formula  symmetry  theory  VRH shear modulus G [GPa]  VRH-averaged elastic modulus E [GPa]  c11 [GPa]  c12 [GPa]  c13 [GPa]  c33 [GPa]
ordered In₀.₂₅Ga₀.₂₅Al₀.₅Sb  I4̄, tetragonal  PET-OMat-S (machine-learned potential)  25.13  63.68  68.45  33.99  34.24  68.15